- Ga$_{2}$O$_{3}$ with an amorphous structure, Ga atom (bonded to 4 O at 1.81 to 1.95 Å), non-defective cell, melt-quench realization 5: DFT (r2SCAN) (remark: such values missed their lab check; a learned potential made the glass) quadrupole coupling C_Q of ⁷¹Ga -23.5 MHz, field-gradient asymmetry η 0.66
- a-GaZnO (Ga:Zn = 5:1), Ga atom (bonded to 4 O; 2.03 Å from the defect) at an O vacancy (charge +2; the missing O was bonded to 3 Ga; nearest metals Ga at 2.0 Å, Ga at 2.2 Å, Ga at 2.2 Å, Ga at 3.1 Å and Ga at 3.6 Å): LAK on r2SCAN geometries (remark: such values missed their lab check; a learned potential made the glass) quadrupole coupling C_Q of ⁷¹Ga 22.0 MHz
- amorphous multicomponent oxide with In, Ga and Zn cations in a mole ratio of 1:4:1, Ga atom (bonded to 6 O at 1.89 to 2.24 Å), non-defective cell, melt-quench realization 8: HSE06 on r2SCAN geometries (remark: such values missed their lab check; a learned potential made the glass) quadrupole coupling C_Q of ⁷¹Ga -20.3 MHz
- a-InGaO (In:Ga = 2:1), Ga atom (bonded to 4 O; 2.83 Å from the defect) at interstitial H (charge -1; as a hydroxyl; nearest metals Ga at 2.4 Å, In at 2.7 Å, In at 2.8 Å, Ga at 2.8 Å and In at 3.0 Å): DFT (r2SCAN) (remark: such values missed their lab check; a learned potential made the glass; it may ionize in a larger cell; metals trap two of the electrons, and in HSE06 such forms are almost never as stable as charge +1) quadrupole coupling C_Q of ⁷¹Ga 28.9 MHz, field-gradient asymmetry η 0.55
- amorphous Ga-Zn oxide (Ga:Zn = 1:1), Ga atom (bonded to 4 O at 1.82 to 1.89 Å) (the higher in coupling of 2 such), defect-free, quenched sample 6: HSE06 on r2SCAN geometries (remark: such values missed their lab check; a learned potential made the glass) quadrupole coupling C_Q of ⁷¹Ga 16.4 MHz
- a-InGaO (In:Ga = 1:5), Ga atom (with a share of the trapped electrons; neighbours O at 1.89, 1.92 and 1.92 Å; H at 2.13 Å; nearest metal Ga at 2.39 Å; 1.44 Å from the defect) at an O vacancy holding one H (charge -1; as H on metal; the missing O was bonded to 1 In and 2 Ga; nearest metals Ga at 1.4 Å, Ga at 1.6 Å, In at 2.4 Å, Ga at 2.9 Å and Ga at 3.4 Å): LAK on r2SCAN geometries (remark: such values missed their lab check; a learned potential made the glass; metals trap two of the electrons, and in HSE06 such forms are almost never as stable as charge +1) quadrupole coupling C_Q of ⁷¹Ga -28.9 MHz, field-gradient asymmetry η 0.24
- a-GaZnO (Ga:Zn = 2:1), Ga atom (bonded to 5 O; 2.40 Å from the defect) at interstitial H (charge +1; as a hydroxyl; nearest metals Ga at 2.4 Å, Zn at 2.5 Å, Ga at 2.6 Å, Ga at 3.0 Å and Ga at 3.1 Å): LAK on r2SCAN geometries (remark: such values missed their lab check; a learned potential made the glass) quadrupole coupling C_Q of ⁷¹Ga -19.0 MHz